Calculated properties

compound & symmetry & case & theory & remark & result \\
\hline
TiWNi2Si2 & P21/m & (010) surface, 3.6 Å film & LDA & - & average DOS within approximately ±0.2 eV of the Fermi level 0.942 states/eV per atom \\
Hf$_{2}$S & P6$_{3}$/mmc & - & HISS & - & average DOS within approximately ±0.4 eV of the Fermi level 0.313 states/eV per atom \\
Al$_{3}$La$_{2}$MgPt$_{2}$ & Cm & (010) surface, film thickness 10.8 Å & MS0 & doubtful: it includes the strain energy of another functional's geometry & surface formation energy 1.35 J/m2 \\
IrMo & - & (110) slab, ≈10-Å-thick layer, film plane {100} in the underlying cubic frame & r²SCAN & - & average DOS within approximately ±0.2 eV of the Fermi level 0.882 states/eV per atom \\
CHf$_{3}$N$_{5}$Zr$_{3}$ & P3m1 & v$_{N}^{0}$ center (site 5 of 5), 36 atoms per supercell, pure elements as reference & r2SCAN+SOC & - & E$_{f}$ 3.40 eV \\
BiBr$_{6}$Rh & - & free-standing 2D crystal & r2SCAN+D3(BJ) & - & valence band maximum below the vacuum level 6.68 eV \\
HfW2TiSi4 & Pm & Al substituting for Si (site 1 of 4), 1 in 16 & GGA-PBEsol & - & average DOS within approximately ±0.4 eV of the Fermi level 0.511 states/eV per atom \\
YAuBi2 & P4/mmm & neutral Au vacancy, 32-atom cell & r2SCAN+rVV10 & - & average DOS within approximately ±0.4 eV of the Fermi level 0.449 states/eV per atom \\
AuGeLa$_{2}$ & Fm-3m & - & r2SCAN+SOC & - & calculated band gap E$_{g}$ 0.00 eV \\
Ge$_{2}$SSnTe$_{2}$ & Pm & - & HSE06 & - & calculated maximum gap around the Fermi energy 1.086 eV; calculated HOMO-LUMO gap 1.086 eV \\
Ir$_{2}$PtTi$_{3}$ & - & (101) slab, ~11 Å slab cut parallel to the {301} planes of the tetragonal parent structure & GGA-PBEsol & - & cell parameter a 2.868 angstrom; cell length b 11.15 angstrom; mean nearest-neighbour distance 2.591 angstrom; z$_{max}$ − z$_{min}$ of the atomic positions 9.886 angstrom \\
HfSe$_{6}$SnTa & R3 & - & revTPSS & doubtful: it includes the strain energy of another functional's geometry & ΔH$_{mix}$ relative to Hf$_{2}$TaSe$_{6}$ (R-3) and Sn$_{2}$TaSe$_{6}$ (R-3) 12.94 meV/atom \\
Au$_{3}$CuIn & P2$_{1}$/c & - & HSE06 & - & average DOS within approximately ±0.4 eV of the Fermi level 0.229 states/eV per atom \\
Mo$_{3}$S$_{5}$Se$_{3}$Ti & P3m1 & Te$_{Se}$ center (site 3 of 3), 1 of 9 replaced & GFN1-xTB (tight binding) & doubtful: it relaxed to a cell whose proportions differ from the given one's by over 8% & average DOS within approximately ±0.4 eV of the Fermi level 0.227 states/eV per atom \\
InSbTe$_{2}$ & P4/mmm & Pb$_{Sb}$ center, 1 of 8 replaced & r²SCAN & - & cell parameter a 4.461 angstrom; lattice constant c 6.269 angstrom; ⟨d$_{NN}$⟩ (dopant site, 6-fold coordination) 3.201 angstrom; per-atom volume change ΔV/V$_{0}$ 0.852 % \\
Au$_{2}$BaGaMg & I-4m2 & (100) surface, film thickness 8.9 Å & HSE06 & - & electron work function 3.14 eV \\
Cl$_{6}$Mg$_{2}$Mn & C2/m & free-standing 2D crystal, 1L & r²SCAN & - & hole effective mass (harmonic mean over directions) 1.591 m_0; largest local magnetic moment (spin contribution) 4.564 μ_B \\
Ru4CoAl5 & P4/mmm & (110) surface, 6.3 Å film & r²SCAN & - & average DOS within approximately ±0.2 eV of the Fermi level 0.723 states/eV per atom; spin polarisation near the Fermi level -21.12 %; largest local magnetic moment (spin contribution) 1.394 μ_B \\
Cu$_{2}$GeS$_{3}$ & Cmc2$_{1}$ & - & GGA-PBEsol & - & effective mass of electrons 0.08 m_0 \\
Ge$_{2}$HfNi$_{2}$ & P4/nmm & - & SevenNet-0 (machine-learned potential) & - & frequency of the lowest Γ-point optical mode (negative values denote imaginary frequencies) 36.41 cm⁻¹ \\
B$_{4}$Ni & R-3m & (11-20) surface, film thickness 10.1 Å & HSE06 & - & electron work function 5.17 eV \\
HfZr2TiS8 & Pm & sheet, 2 layers & HSE06+D3 & - & cleavage energy 0.26 J/m2 \\
B$_{4}$InSb$_{5}$ & Cm & v$_{Sb}^{0}$ center (next to 2 B), 30 atoms per supercell, pure elements as reference & HSE06 & doubtful: it includes the strain energy of another functional's geometry & E$_{f}$ 0.63 eV \\
Hf$_{3}$MnZr$_{2}$ & Cmmm & - & r²SCAN & - & cell parameter a 4.883 angstrom; cell length b 15.38 angstrom; lattice constant c 3.267 angstrom; crystallographic density D$_{x}$ 10.46 g cm⁻³; mean nearest-neighbour distance 2.793 angstrom; separation of the closest pair of atoms 2.570 angstrom \\